Q: What does rev-vdW-DF2 give for Cu(111) with adsorbed CCCHCHCHO?
A: The shortest C–Cu bond length between adsorbate and surface is 1.97 Å, the shortest O–Cu bond length between adsorbate and surface is 2.00 Å, the longest carbon-carbon bond length in the adsorbate is 1.41 Å, the longest C-H bond length in the adsorbate is 1.11 Å and the adsorbate C–O bond length is 1.27 Å.